Simulation summary

## Tb3NS3 (space group Pnma, #62)
r2SCAN results
rms displacement of S along the a axis at 298 K: 0.085 Å
b-axis RMS displacement of S at 298 K: 0.083 Å
rms displacement of S along c at 298 K: 0.096 Å

## lautite (CuAsS)
r2SCAN results
phonon free energy F_ph(50 K): 35 meV per atom
phonon free energy F_ph(100 K): 31 meV per atom
phonon free energy F_ph(200 K): 13 meV per atom
phonon free energy F_ph(298 K): -15 meV per atom
phonon free energy F_ph(600 K): -144 meV per atom
phonon free energy F_ph(1000 K): -375 meV per atom

## CuMnCrS4 (space group Imma, #74), absolute temperature 300 K
r2SCAN results
median free path of the heat carriers: 170 nm
median group velocity of heat-carrying phonons: 3.1 km s⁻¹
thermal-conductivity-weighted median phonon lifetime: 43 ps

## olivine-type Mg2SiS4
r2SCAN results
Mg root mean square displacement (1D RMSD) at 298 K: 0.105 Å
Si root mean square displacement (1D RMSD) at 298 K: 0.083 Å
S root mean square displacement (1D RMSD) at 298 K: 0.091 Å

## Rb2GeSe3 (space group C2/m), holes
r²SCAN + SOC results
maximum power factor divided by relaxation time at room temperature: 9.7 ×10¹⁰ W/(m K² s)
maximum power factor divided by relaxation time at 600 K: 13 ×10¹⁰ W/(m K² s)
maximum power factor divided by relaxation time at 900 K: 13 ×10¹⁰ W/(m K² s)

## Ba2TiSe3S (space group Immm, #71)
r²SCAN+rVV10 results
remark: has imaginary modes; without LO-TO splitting
ω_max(Γ): 275 cm⁻¹

## PdTeO3 (space group P21/m, #11)
r²SCAN+rVV10 and r²SCAN results
Fröhlich polaron constant α of conduction electrons: 1.04
electron polaron binding energy: 48 meV
polaron mass for electrons: 0.81 m₀
α_h: 1.59
polaron binding energy E_p (holes): 77 meV
polaron mass for holes: 2.2 m₀

## KNdTe2 (space group R-3m, #166)
r²SCAN+rVV10 results
formation energy from the elements: -1.68 eV atom⁻¹